DFT results

| formula | system | theory | remark | result |
|---|---|---|---|---|
| Al,H-codoped polar orthorhombic HfO2 (Pca2₁) with Al on 6.25% of cation sites and H on 3.12% of anion sites | stress-free, Hf30Al2O62H2 SQS supercell, one configuration | r2SCAN+rVV10 | - | theoretical density 10.171 g/cm^3; effective polar-mode frequency 315 cm-1 |
| amorphous HfO2 with 6.7 OH per nm² | reaction O-H* + ZnEt2 → O-ZnEt* + C2H6 (first ligand exchange), 1.19 nm² cell | transition-state theory on r2SCAN+rVV10 | this method missed its lab check on barriers; one patch of a glass that a learned potential made | log10 r (r in s⁻¹ per free site), from the gas phase at 1 Torr and 300 °C 4.2; log10 r (r in s⁻¹ per free site), from the gas phase at 1 Torr and 400 °C 3.6; log k (base 10, s⁻¹) referenced to the adsorbed state, T = 100 °C 5.6; log k (base 10, s⁻¹) referenced to the adsorbed state, T = 200 °C 7.1; log k (base 10, s⁻¹) referenced to the adsorbed state, T = 300 °C 8.1; log k (base 10, s⁻¹) referenced to the adsorbed state, T = 400 °C 8.7 |
| amorphous mixed oxide of indium, gallium and zinc in the atomic proportions 4:1:1 | In atom (bonded to 6 O; 2.42 Å from the defect) at an O vacancy with one H 4.2 Å away (charge -1; as H on metal; the missing O was bonded to 1 In and 2 Ga; the metals nearest to the vacant site are Zn at 1.7 Å, In at 1.8 Å, In at 2.3 Å, In at 2.4 Å and Ga at 3.5 Å) | DFT-r2SCAN | not checked against measurements; a learned potential made the glass; metals trap two of the electrons, and in HSE06 such forms are almost never as stable as charge +1; without the cell's charged background, about 0.2 eV higher per unit of positive charge; with the core hole its sign may differ | initial-state In 1s core-level binding energy shift relative to the In average in the defect-free film 0.63 eV; initial-state ΔBE(In 1s) vs. the same atom without the defect 0.04 eV |
| bare TiN(100) | C atom (bonded to 3 H and Al; one of 2 alike) of intact adsorbed AlHMe2, coverage 0.86 per nm² | PBEsol ΔSCF on r2SCAN+rVV10 geometries | not checked against measurements; the hole is probably overscreened in this small cell | core-level C 1s binding-energy shift (relative to C bonded to 3 H and Al in gaseous AlHMe2, after adding the adsorbate-free surface's work function) -2.29 eV |